Calculated properties

Formula & Symmetry & Case & Method & Remark & Net spin moment of the cell [μB] & Largest spin moment on one atom [μB] \\
\hline
antifluorite Mg$_2$C & - & Pd substituting for Mg, Pd doping level: 2.5% & PBEsol & doubtful: the moment doesn't fit the electron count, so bands are partly filled on this k-mesh & 1.283 & 0.231 \\
Zr$_2$Sn$_2$S$_7$Se & P3m1, No. 156 & Br substituting for S (site 5 of 7), Br doping level: 3.57% & HISS & doubtful & 0.500 & 0.051 \\
Ba$_2$SrB$_2$O$_6$ & C2/m, No. 12 & neutral Cu in an interstitial position, 33-site supercell & r2SCAN & - & 1 & 0.047 \\
β-Y2Si2O7 & C2/m & Cd substituting for Si, 1 in 6 & PBEsol & - & 2 & 0.482 \\